Relaxed structures from a DFT study of interstitial H near the interface of SiO2 on Si0.5Ge0.5(001) strained to Si

They can include metastable forms and reference structures, such as a clean host or a free molecule. Learned potentials proposed many of the starting structures, and made any amorphous part.

A periodic cell (Ge44H7O69Si89, net moment 1 μB), relaxed in r2SCAN:
209
Lattice="10.8886 0 0 0 10.8886 0 0.5626 0.159 30.5215" pbc="T T T"
O 2.882 8.129 0.162
O 8.386 2.666 0.273
O 10.891 10.802 0.459
Si 4.323 4.131 0.639
Si 1.7 7.068 0.607
Si 7.715 7.492 0.745
Si 3.978 9.265 0.656
Si 9.684 9.64 0.679
Si 1.169 0.993 0.76
Si 7.288 1.54 0.757
Si 9.454 3.789 0.841
Si 2.809 5.406 1.926
Ge 5.707 8.156 1.905
Ge 5.692 2.782 2.028
Si 8.275 5.511 1.956
Ge 0.162 8.187 2.015
Si 2.828 10.812 2.04
Ge 0.17 2.651 2.146
Si 8.296 10.844 2.137
Ge 4.245 6.781 3.31
Ge 4.223 1.361 3.358
Si 1.549 4.079 3.418
Si 7.028 4.141 3.434
Ge 9.694 6.754 3.413
Ge 9.644 1.309 3.539
Si 1.533 9.488 3.468
Si 6.903 9.522 3.453
Si 2.906 2.748 4.806
Ge 5.58 5.42 4.83
Si 2.925 8.151 4.804
Si 8.328 8.182 4.794
Si 8.332 2.777 4.867
Ge 0.179 5.399 4.863
Ge 0.157 10.804 4.913
Ge 5.568 10.881 4.86
Ge 1.559 1.363 6.224
Ge 6.987 1.38 6.242
Si 4.218 4.075 6.236
Ge 1.588 6.794 6.234
Ge 6.994 6.813 6.219
Si 4.199 9.511 6.236
Si 9.677 4.073 6.266
Si 9.631 9.481 6.265
Si 8.319 5.411 7.639
Ge 0.169 8.166 7.649
Si 2.864 10.849 7.64
Ge 0.173 2.732 7.67
Ge 5.609 2.763 7.662
Si 2.891 5.404 7.662
Ge 5.605 8.2 7.651
Si 8.309 10.855 7.654
Ge 4.199 1.359 9.022
Ge 9.666 6.771 9.042
Ge 9.65 1.343 9.071
Si 1.562 4.066 9.062
Si 7.001 4.09 9.065
Ge 4.222 6.801 9.068
Si 1.531 9.522 9.052
Si 6.971 9.54 9.064
Si 8.317 8.166 10.414
Si 2.903 2.737 10.463
Si 8.32 2.749 10.482
Ge 5.62 5.412 10.485
Ge 11.05 5.379 10.461
Si 2.87 8.202 10.463
Ge 11.043 10.838 10.486
Ge 5.569 10.887 10.456
Si 9.613 9.479 11.828
Ge 1.576 1.351 11.865
Ge 6.927 1.4 11.882
Si 4.236 4.068 11.878
Si 9.678 4.064 11.89
Ge 1.555 6.773 11.853
Ge 7.022 6.81 11.881
Si 4.184 9.569 11.863
Ge 10.971 8.11 13.219
Ge 5.598 8.242 13.21
Si 8.232 10.803 13.183
Ge 11.082 2.724 13.274
Si 2.923 5.409 13.266
Si 8.356 5.411 13.299
Si 2.879 10.883 13.334
Ge 5.575 2.79 13.385
Ge 9.612 1.248 14.51
Ge 4.278 6.849 14.632
Si 1.468 9.438 14.56
Si 1.602 4.073 14.662
Si 6.925 9.538 14.68
Ge 4.184 1.392 14.832
Si 7.032 4.146 14.753
Ge 9.654 6.775 14.771
Si 10.946 10.719 15.863
Si 8.385 2.656 15.978
Si 2.807 8.162 15.974
Ge 11.139 5.38 16.104
Ge 5.828 5.713 16.126
Si 8.277 8.234 16.087
Si 3.034 2.992 16.225
Ge 5.626 10.881 16.189
O 1.096 0.891 16.558
Si 10.092 3.602 17.258
Si 7.326 1.16 17.431
Si 4.245 4.6 17.36
Si 1.839 6.576 17.407
Si 3.979 9.596 17.362
Si 9.453 9.75 17.375
Si 0.819 1.993 17.716
O 2.312 2.647 17.715
Ge 6.956 7.184 17.78
O 3.081 5.631 17.916
O 8.424 10.923 17.921
H 3.065 10.55 18.051
O 5.033 3.965 18.633
H 9.671 3.991 18.615
O 6.825 2.002 18.736
O 1.125 7.2 18.73
O 10.014 8.954 18.697
Si 5.343 8.551 18.89
O 11.232 1.176 19.029
Si 6.341 3.402 19.39
O 7.565 4.475 19.416
O 9.608 6.411 19.477
Si 10.651 7.665 19.457
Si 8.024 6.028 19.657
O 5.929 9.861 19.713
O 4.777 7.526 20.048
Si 10.927 1.24 20.614
O 5.866 3.116 20.89
O 11.054 8.142 20.948
O 9.332 1.189 20.956
O 0.669 2.624 21.127
O 7.736 6.335 21.237
Si 5.625 10.434 21.205
O 4.63 0.813 21.256
O 0.698 10.789 21.259
O 3.254 3.008 21.453
Si 4.7 2.367 21.716
Si 4.568 7.691 21.654
O 7.026 10.928 21.811
O 1.585 4.995 21.866
Si 10.92 9.45 21.892
Si 1.78 3.375 22.022
O 3.039 7.294 21.993
O 4.922 9.229 22.04
Si 8.584 0.271 22.079
O 9.333 9.723 22.104
O 5.532 6.717 22.5
Si 7.021 6.124 22.685
Si 2.319 6.093 22.803
O 6.966 4.562 23.128
O 5.158 2.555 23.258
O 0.746 9.18 23.303
O 8.725 0.987 23.509
O 1.529 2.841 23.522
O 3.464 5.263 23.594
O 1.312 6.698 23.904
O 7.752 6.957 23.864
Si 6.171 3.515 24.089
H 1.968 3.253 24.275
Si 0.664 8.066 24.469
O 10.031 7.755 24.835
O 7.162 2.558 24.921
Si 8.076 1.226 24.962
Si 3.906 5.141 25.135
O 5.325 4.382 25.162
Si 8.58 7.218 25.231
O 7.201 10.804 25.396
O 2.731 4.233 25.79
O 4.037 6.596 25.806
O 1.423 8.606 25.767
O 9.312 1.519 25.951
O 8.7 5.819 26.052
O 7.912 8.358 26.172
O 5.42 8.848 26.209
Si 6.866 9.573 26.409
H 2.893 10.577 26.358
O 0.735 2.739 26.614
Si 4.553 7.66 26.915
Si 2.191 9.426 26.936
Si 10.142 2.271 27.107
Si 2.016 3.593 27.091
H 9.721 9.91 27.107
O 9.355 3.631 27.517
Si 8.96 5.206 27.531
O 3.27 8.384 27.585
O 3.089 2.63 27.811
O 6.896 10.223 27.9
O 5.273 4.133 27.965
O 5.42 6.82 28.003
O 1.621 4.811 28.066
O 1.145 9.947 28.059
O 10.179 6.06 28.215
O 10.341 1.164 28.283
Si 10.475 10.407 28.258
O 5.323 1.462 28.352
O 7.594 5.342 28.375
Si 4.497 2.832 28.567
Si 6.007 5.438 28.619
Si 6.156 0.239 29.022
Si 0.586 5.55 29.059
O 9.86 9.711 29.59
O 1.424 6.719 29.803
H 7.797 7.276 29.905
O 5.139 10.181 29.854
O 7.274 0.919 29.966
H 2.198 1.676 29.985
O 4.229 3.167 30.14
O 10.92 4.469 30.113
O 5.697 5.368 30.215

A periodic cell (Ge44H7O69Si89, net moment 1 μB), relaxed in r2SCAN:
209
Lattice="10.8886 0 0 0 10.8886 0 0.5626 0.159 30.5215" pbc="T T T"
O 2.904 8.198 0.091
O 8.45 2.652 0.226
Si 1.748 7.11 0.587
Si 4.438 4.163 0.659
Si 3.973 9.341 0.659
Si 1.383 1.328 0.767
Si 7.329 1.555 0.769
Si 7.52 7.365 0.794
Si 9.162 9.091 0.823
Si 9.473 3.793 0.882
Si 2.821 5.401 1.864
Si 8.323 5.492 2.005
Ge 0.181 8.225 1.981
Ge 5.635 8.236 1.966
Si 2.819 10.873 2.017
Ge 5.75 2.8 2.052
Si 8.282 10.816 2.132
Ge 0.101 2.634 2.228
Ge 4.217 6.764 3.319
Ge 4.235 1.39 3.364
Si 1.562 4.087 3.401
Ge 9.732 6.785 3.437
Si 7.057 4.149 3.485
Si 1.514 9.549 3.451
Si 6.896 9.547 3.504
Ge 9.609 1.259 3.593
Si 2.911 2.772 4.786
Ge 5.573 5.419 4.831
Si 2.894 8.172 4.751
Si 8.327 8.193 4.789
Si 8.328 2.769 4.88
Ge 0.19 5.384 4.858
Ge 0.156 10.797 4.939
Ge 5.544 10.891 4.878
Ge 1.569 1.38 6.221
Si 4.21 4.079 6.245
Ge 1.587 6.81 6.221
Ge 6.999 6.817 6.22
Si 4.168 9.502 6.227
Ge 6.973 1.389 6.262
Si 9.682 4.06 6.272
Si 9.621 9.473 6.281
Si 2.881 5.412 7.643
Si 8.312 5.397 7.62
Ge 0.161 8.161 7.642
Ge 5.593 8.204 7.628
Si 2.849 10.844 7.625
Si 8.297 10.853 7.644
Ge 0.176 2.734 7.666
Ge 5.592 2.768 7.664
Ge 4.186 1.35 9.017
Ge 9.656 6.76 9.031
Si 1.521 9.521 9.045
Ge 9.644 1.34 9.061
Si 1.561 4.073 9.055
Si 6.997 4.088 9.059
Ge 4.215 6.803 9.056
Si 6.96 9.537 9.053
Si 2.894 2.737 10.447
Si 2.864 8.203 10.446
Si 8.308 8.162 10.394
Ge 5.558 10.879 10.443
Si 8.315 2.747 10.467
Ge 5.612 5.409 10.468
Ge 11.04 5.372 10.45
Ge 11.03 10.832 10.474
Ge 1.548 6.772 11.839
Si 9.602 9.473 11.817
Ge 1.566 1.348 11.852
Ge 6.922 1.393 11.868
Si 4.229 4.063 11.864
Si 9.669 4.058 11.881
Ge 7.014 6.807 11.866
Si 4.175 9.563 11.854
Si 2.915 5.404 13.248
Ge 10.965 8.109 13.204
Ge 5.59 8.237 13.196
Si 8.223 10.795 13.171
Ge 11.073 2.719 13.261
Si 8.345 5.405 13.282
Si 2.868 10.878 13.319
Ge 5.567 2.784 13.368
Ge 9.604 1.24 14.5
Si 1.596 4.069 14.646
Ge 4.269 6.844 14.619
Si 1.46 9.435 14.552
Si 7.023 4.138 14.737
Si 6.915 9.532 14.67
Ge 4.175 1.387 14.819
Ge 9.644 6.773 14.752
Si 10.934 10.711 15.856
Si 8.372 2.649 15.963
Si 2.803 8.16 15.965
Ge 11.132 5.382 16.081
Ge 5.816 5.699 16.113
Si 8.266 8.227 16.076
Si 3.026 2.989 16.21
Ge 5.619 10.879 16.178
O 1.082 0.874 16.57
Si 10.078 3.608 17.232
Si 7.317 1.156 17.422
Si 4.234 4.592 17.352
Si 1.833 6.569 17.387
Si 3.977 9.593 17.358
Si 9.438 9.743 17.364
Si 0.803 2.004 17.696
O 2.299 2.648 17.704
Ge 6.941 7.171 17.768
O 3.072 5.625 17.912
O 8.414 10.919 17.922
H 3.066 10.541 18.06
O 5.014 3.961 18.639
H 9.659 3.992 18.594
O 6.812 1.992 18.738
O 1.113 7.189 18.715
O 9.997 8.95 18.696
Si 5.336 8.538 18.886
O 11.213 1.217 19.031
Si 6.323 3.391 19.385
O 7.548 4.462 19.435
Si 10.639 7.653 19.435
O 9.596 6.401 19.478
Si 8.009 6.02 19.643
O 5.939 9.829 19.741
O 4.75 7.516 20.048
Si 10.916 1.237 20.608
O 5.846 3.1 20.892
O 11.05 8.124 20.933
O 9.325 1.171 20.975
O 0.65 2.6 21.184
O 7.732 6.329 21.236
Si 5.637 10.393 21.23
O 0.701 10.778 21.224
O 4.646 0.778 21.298
O 3.249 2.957 21.528
Si 4.712 2.335 21.739
Si 4.557 7.661 21.651
O 1.586 4.96 21.904
Si 10.941 9.438 21.862
O 7.035 10.882 21.86
O 3.032 7.264 22.019
Si 8.594 0.246 22.095
Si 1.77 3.34 22.067
O 4.93 9.189 22.067
O 9.362 9.711 22.138
O 5.506 6.66 22.489
Si 7.01 6.109 22.669
Si 2.311 6.068 22.829
O 6.985 4.553 23.148
O 5.199 2.525 23.28
O 0.81 9.179 23.26
O 8.742 0.972 23.534
O 1.505 2.834 23.583
O 3.433 5.243 23.657
O 1.298 6.686 23.924
O 7.709 6.963 23.861
Si 6.189 3.508 24.102
H 2.016 3.222 24.302
Si 0.66 8.079 24.424
O 10.006 7.816 24.738
Si 8.073 1.213 24.967
O 7.202 2.571 24.954
O 5.325 4.365 25.175
Si 3.895 5.106 25.186
Si 8.588 7.244 25.183
O 7.19 10.809 25.414
O 2.738 4.152 25.846
O 1.37 8.621 25.756
O 3.999 6.557 25.884
O 9.323 1.459 26
O 8.78 5.852 26.011
O 7.943 8.368 26.164
O 5.424 8.837 26.203
H 2.853 10.625 26.253
Si 6.873 9.556 26.409
O 0.802 2.558 26.832
Si 4.527 7.681 26.931
Si 2.163 9.484 26.857
Si 10.124 2.307 27.084
Si 2.082 3.528 27.185
O 9.368 3.664 27.461
Si 8.997 5.269 27.501
O 3.242 8.469 27.546
O 3.193 2.608 27.894
O 5.326 4.202 27.92
O 1.067 10.102 27.912
O 6.95 10.177 27.909
O 5.406 6.884 28.04
O 1.632 4.757 28.106
O 10.232 6.06 28.206
O 5.492 1.492 28.252
O 7.624 5.422 28.317
O 10.091 1.168 28.429
Si 4.66 2.85 28.542
Si 6.039 5.501 28.615
H 9.214 1.153 28.894
Si 6.257 0.265 29.004
Si 0.622 5.555 29.091
Si 11.111 10.732 29.108
O 10.021 9.758 29.741
O 7.477 0.962 29.843
O 1.465 6.751 29.768
H 7.786 7.306 29.879
O 5.22 10.301 29.897
O 4.544 3.136 30.12
O 10.938 4.495 30.147
O 1.083 0.55 30.216
O 5.788 5.42 30.213
H 2.564 2.476 30.413

A periodic cell (Ge44H7O69Si89, charge -1), relaxed in r2SCAN:
209
Lattice="10.8886 0 0 0 10.8886 0 0.5626 0.159 30.5215" pbc="T T T"
O 2.857 8.128 0.155
O 8.312 2.672 0.344
Si 1.268 1.151 0.607
Si 4.407 4.158 0.584
Si 1.669 7.063 0.578
Si 3.921 9.293 0.633
Si 7.248 1.507 0.793
Si 9.405 3.803 0.818
Si 7.475 7.313 0.782
Si 9.114 9.054 0.755
Si 2.811 5.394 1.849
Ge 5.671 2.777 2.038
Si 8.282 5.476 2.028
Ge 0.119 8.2 1.97
Ge 5.607 8.215 1.954
Si 2.765 10.851 1.978
Ge 0.122 2.628 2.077
Si 8.277 10.793 2.119
Ge 4.173 1.365 3.341
Ge 4.19 6.756 3.31
Si 1.532 4.059 3.353
Ge 9.695 6.771 3.441
Si 1.467 9.531 3.426
Ge 9.636 1.277 3.508
Si 6.982 4.13 3.471
Si 6.872 9.538 3.488
Si 2.86 8.166 4.742
Si 8.317 2.748 4.831
Si 2.865 2.751 4.778
Ge 0.168 5.366 4.832
Ge 5.536 5.421 4.832
Si 8.294 8.179 4.802
Ge 0.128 10.812 4.909
Ge 5.508 10.888 4.854
Ge 1.531 1.373 6.22
Ge 6.952 1.383 6.227
Si 4.172 4.073 6.23
Si 9.652 4.053 6.245
Ge 1.553 6.798 6.203
Ge 6.958 6.811 6.222
Si 4.14 9.503 6.215
Si 9.599 9.488 6.264
Ge 5.577 2.768 7.642
Si 2.853 5.414 7.639
Si 8.292 5.4 7.612
Ge 5.564 8.208 7.63
Ge 11.027 8.165 7.628
Si 2.827 10.849 7.623
Si 8.273 10.861 7.638
Ge 0.144 2.735 7.662
Ge 4.171 1.358 9.007
Ge 9.636 6.767 9.023
Si 1.498 9.524 9.041
Si 6.935 9.546 9.05
Ge 9.617 1.346 9.062
Si 1.53 4.078 9.052
Si 6.972 4.092 9.053
Ge 4.189 6.805 9.055
Si 2.878 2.746 10.442
Si 2.843 8.209 10.45
Si 8.29 8.171 10.392
Ge 5.54 10.894 10.444
Si 8.292 2.757 10.469
Ge 5.593 5.42 10.467
Ge 11.02 5.386 10.45
Ge 11.012 10.842 10.472
Ge 1.527 6.783 11.845
Si 9.586 9.484 11.817
Ge 1.55 1.361 11.851
Ge 6.901 1.408 11.873
Si 4.21 4.077 11.865
Si 9.649 4.072 11.882
Ge 6.995 6.82 11.867
Si 4.157 9.577 11.854
Ge 10.95 8.123 13.213
Ge 5.578 8.257 13.199
Si 8.212 10.815 13.172
Ge 11.06 2.736 13.263
Si 2.898 5.418 13.255
Si 8.331 5.423 13.287
Si 2.854 10.896 13.322
Ge 5.551 2.803 13.374
Ge 9.595 1.257 14.505
Ge 4.255 6.863 14.62
Si 1.448 9.453 14.559
Si 1.579 4.084 14.658
Si 7.009 4.158 14.744
Si 6.908 9.553 14.671
Ge 4.159 1.407 14.826
Ge 9.632 6.787 14.764
Si 10.925 10.73 15.867
Si 8.37 2.673 15.969
Si 2.798 8.182 15.973
Ge 11.121 5.397 16.101
Ge 5.804 5.726 16.113
Si 8.261 8.252 16.08
Si 3.003 2.999 16.228
Ge 5.612 10.904 16.178
O 1.07 0.892 16.583
Si 10.079 3.613 17.255
Si 4.222 4.613 17.349
Si 7.312 1.181 17.426
Si 1.823 6.598 17.403
Si 3.976 9.621 17.363
Si 9.435 9.763 17.379
Si 0.791 1.997 17.74
O 2.286 2.654 17.721
Ge 6.936 7.203 17.762
O 3.06 5.644 17.909
O 8.406 10.941 17.913
H 3.055 10.577 18.04
O 5.023 3.979 18.613
H 9.657 4.011 18.608
O 6.819 2.028 18.731
O 1.114 7.231 18.723
O 10.002 8.982 18.706
Si 5.349 8.584 18.892
O 11.189 1.191 19.055
Si 6.342 3.44 19.37
O 7.567 4.511 19.364
O 9.601 6.443 19.469
Si 10.648 7.696 19.47
Si 8.015 6.062 19.636
O 5.983 9.865 19.72
O 4.756 7.561 20.033
Si 10.949 1.232 20.659
O 5.888 3.2 20.88
O 11.062 8.158 20.959
O 9.373 1.178 21.075
O 0.725 2.611 21.135
O 4.739 0.859 21.224
O 7.706 6.366 21.203
Si 5.685 10.444 21.217
O 0.752 10.778 21.265
O 3.297 3.002 21.491
Si 4.547 7.729 21.641
Si 4.765 2.401 21.723
O 1.599 4.978 21.898
Si 10.999 9.447 21.947
O 7.094 10.851 21.865
O 3.035 7.28 21.979
O 4.883 9.274 22.013
Si 1.817 3.36 22.059
Si 8.635 0.253 22.21
O 9.428 9.727 22.234
O 5.526 6.784 22.489
Si 7.023 6.22 22.68
Si 2.356 6.074 22.823
O 5.27 2.56 23.244
O 6.955 4.683 23.179
O 0.904 9.163 23.315
O 1.558 2.803 23.543
O 8.734 0.954 23.643
O 3.504 5.227 23.584
O 7.781 7.14 23.768
O 1.401 6.689 23.957
Si 6.217 3.563 24.108
H 1.881 3.251 24.334
Si 0.766 8.07 24.508
O 10.111 7.776 24.762
O 7.275 2.687 24.915
Si 8.058 1.286 25.084
Si 3.886 5.087 25.146
Si 8.606 7.411 25.145
O 5.279 4.295 25.195
O 6.971 10.989 25.426
O 2.657 4.253 25.802
O 4.11 6.546 25.78
O 1.492 8.569 25.844
O 8.531 6.084 26.036
O 8.06 8.672 25.993
O 9.177 1.403 26.195
O 5.501 8.791 26.154
Si 6.856 9.674 26.364
H 2.794 10.53 26.724
O 0.776 2.626 26.788
O 9.498 3.796 26.88
Si 4.691 7.579 26.879
Si 2.019 3.542 27.132
Si 2.231 9.238 27.131
Si 10.121 2.181 27.322
Si 9.05 5.236 27.321
O 3.42 8.232 27.617
O 3.221 2.653 27.755
O 10.731 0.607 27.883
O 5.451 4.103 27.919
O 5.635 6.763 27.919
O 6.897 10.168 27.915
O 10.282 6.088 28.035
O 1.696 4.736 28.178
O 5.4 1.438 28.3
O 7.791 5.253 28.379
O 1.263 9.385 28.412
Si 4.624 2.836 28.498
Si 6.205 5.389 28.571
H 9.646 2.426 28.688
Si 6.172 0.211 29.011
Si 0.574 5.547 28.999
Si 11.1 10.476 29.013
O 9.879 9.611 29.696
O 1.388 6.702 29.801
O 5.111 10.185 29.838
H 7.754 7.24 29.872
O 7.258 0.866 30.009
H 2.449 2.134 30.09
O 4.391 3.177 30.077
O 10.762 4.553 30.064
O 5.839 5.366 30.175
O 0.856 0.244 30.38

A periodic cell (Ge44H7O69Si89, charge -1), relaxed in r2SCAN:
209
Lattice="10.8886 0 0 0 10.8886 0 0.5626 0.159 30.5215" pbc="T T T"
O 2.884 8.195 0.102
O 8.384 2.678 0.262
Si 4.005 9.379 0.486
Si 1.71 7.141 0.569
Si 1.325 1.229 0.709
Si 4.378 4.215 0.674
Si 7.284 1.559 0.812
Si 9.47 3.784 0.827
Si 7.511 7.363 0.765
Si 9.131 9.132 0.759
Si 2.806 5.471 1.903
Ge 5.624 8.275 1.908
Si 8.344 5.513 1.989
Ge 0.155 8.276 1.957
Si 2.868 10.881 1.954
Ge 5.733 2.855 2.059
Ge 0.13 2.647 2.176
Si 8.309 10.858 2.155
Ge 4.233 1.413 3.339
Ge 4.239 6.822 3.314
Si 1.549 4.11 3.395
Ge 9.742 6.815 3.42
Si 1.533 9.589 3.41
Si 7.045 4.193 3.48
Si 6.893 9.565 3.476
Ge 9.661 1.287 3.584
Si 2.898 8.21 4.746
Si 2.909 2.784 4.781
Ge 5.579 5.469 4.834
Si 8.325 8.209 4.788
Ge 5.545 0.03 4.857
Si 8.342 2.787 4.86
Ge 0.186 5.416 4.854
Ge 0.191 10.825 4.935
Ge 1.578 1.406 6.232
Ge 6.98 1.409 6.241
Si 4.216 4.105 6.229
Ge 1.591 6.838 6.21
Ge 6.998 6.848 6.229
Si 4.174 9.541 6.223
Si 9.68 4.09 6.265
Si 9.637 9.502 6.264
Si 2.887 5.438 7.638
Si 8.316 5.426 7.628
Ge 0.166 8.184 7.639
Ge 5.595 8.236 7.634
Si 2.861 10.876 7.638
Si 8.308 10.879 7.638
Ge 0.177 2.761 7.667
Ge 5.602 2.788 7.652
Ge 4.203 1.376 9.023
Ge 9.668 6.782 9.036
Si 1.526 9.542 9.048
Ge 9.65 1.362 9.064
Si 1.566 4.097 9.055
Si 6.999 4.107 9.062
Ge 4.222 6.824 9.057
Si 6.968 9.564 9.055
Si 8.314 8.182 10.398
Si 2.902 2.758 10.45
Si 8.318 2.763 10.473
Ge 5.615 5.428 10.473
Ge 11.048 5.393 10.458
Si 2.868 8.219 10.452
Ge 5.57 10.903 10.453
Ge 11.036 10.853 10.478
Ge 1.555 6.788 11.849
Si 9.609 9.491 11.822
Ge 1.574 1.366 11.855
Ge 6.929 1.411 11.883
Si 4.235 4.082 11.873
Si 9.676 4.073 11.885
Ge 7.02 6.822 11.869
Si 4.183 9.58 11.858
Ge 10.97 8.121 13.213
Ge 5.595 8.248 13.201
Si 8.232 10.809 13.182
Ge 11.079 2.731 13.268
Si 2.92 5.417 13.262
Si 8.351 5.418 13.289
Si 2.874 10.893 13.324
Ge 5.57 2.799 13.38
Ge 9.617 1.25 14.513
Ge 4.278 6.853 14.63
Si 1.468 9.447 14.559
Si 1.601 4.075 14.659
Si 7.03 4.149 14.748
Si 6.924 9.537 14.674
Ge 4.179 1.396 14.83
Ge 9.653 6.779 14.762
Si 10.941 10.714 15.87
Si 8.379 2.656 15.975
Si 2.809 8.167 15.972
Ge 11.135 5.381 16.096
Ge 5.821 5.703 16.126
Si 8.269 8.226 16.084
Si 3.021 2.987 16.231
Ge 5.622 10.879 16.18
O 1.088 0.87 16.595
Si 10.088 3.602 17.252
Si 7.319 1.153 17.423
Si 4.237 4.592 17.363
Si 1.836 6.575 17.396
Si 3.989 9.591 17.369
Si 9.443 9.739 17.372
Si 0.803 1.988 17.734
O 2.296 2.645 17.724
Ge 6.956 7.165 17.781
O 3.075 5.63 17.913
O 8.418 10.918 17.916
H 3.079 10.544 18.065
O 5.017 3.957 18.643
H 9.67 3.996 18.608
O 6.803 1.983 18.729
O 1.119 7.198 18.718
O 10 8.944 18.698
Si 5.353 8.536 18.894
O 11.199 1.191 19.055
Si 6.324 3.38 19.392
O 7.555 4.446 19.404
O 9.605 6.393 19.465
Si 10.643 7.652 19.45
Si 8.025 5.995 19.655
O 5.952 9.828 19.735
O 4.775 7.501 20.036
Si 10.923 1.217 20.648
O 5.859 3.084 20.893
O 11.05 8.116 20.943
O 9.339 1.163 21.034
O 0.68 2.59 21.169
O 7.76 6.265 21.244
Si 5.651 10.385 21.236
O 4.656 0.765 21.285
O 0.708 10.753 21.253
O 3.266 2.953 21.491
Si 4.583 7.635 21.648
Si 4.718 2.32 21.744
O 1.592 4.946 21.92
Si 10.941 9.415 21.903
O 7.048 10.872 21.854
O 3.058 7.232 21.992
Si 1.796 3.326 22.071
O 4.946 9.168 22.052
Si 8.6 0.23 22.157
O 9.361 9.688 22.15
O 5.542 6.633 22.462
Si 7.027 6.043 22.684
Si 2.357 6.043 22.837
O 6.983 4.485 23.139
O 5.19 2.495 23.282
O 0.803 9.132 23.293
O 8.727 0.917 23.597
O 1.549 2.774 23.561
O 3.501 5.196 23.604
O 7.733 6.881 23.866
O 1.398 6.678 23.962
Si 6.2 3.449 24.128
H 1.983 3.172 24.325
Si 0.678 8.031 24.472
O 10.036 7.665 24.717
O 7.183 2.497 24.972
Si 8.078 1.147 25.066
O 5.347 4.335 25.182
Si 3.912 5.068 25.158
Si 8.608 7.14 25.204
O 7.207 10.722 25.463
O 2.739 4.134 25.781
O 3.973 6.519 25.836
O 1.319 8.612 25.815
O 9.336 1.425 26.037
O 8.77 5.743 26.023
O 5.448 8.706 26.054
O 7.978 8.277 26.154
H 2.771 10.622 26.319
Si 6.871 9.438 26.426
O 0.707 2.72 26.644
Si 4.533 7.64 26.872
Si 2.139 9.452 26.935
Si 1.965 3.615 27.107
Si 10.132 2.23 27.179
Si 8.943 5.173 27.533
O 3.271 8.43 27.512
O 9.348 3.602 27.562
H 7.33 1.201 27.957
O 2.981 2.721 27.959
O 5.208 4.15 27.979
O 1.534 4.913 27.959
O 5.37 6.827 28
O 6.798 9.873 27.957
O 1.115 9.953 28.088
O 7.545 5.346 28.307
O 10.097 6.064 28.283
O 10.394 1.194 28.403
O 5.109 1.424 28.416
Si 4.451 2.844 28.624
Si 5.968 5.448 28.602
Si 6.367 0.383 28.809
Si 0.557 5.582 29.055
Si 11.036 10.764 29.101
O 9.912 9.75 29.697
O 5.204 10.246 29.741
O 1.404 6.751 29.791
H 7.792 7.272 29.857
O 10.973 4.461 30.116
O 7.163 0.812 30.214
H 2.382 2.277 30.192
O 4.308 3.246 30.198
O 5.749 5.433 30.218
O 0.944 0.302 30.441
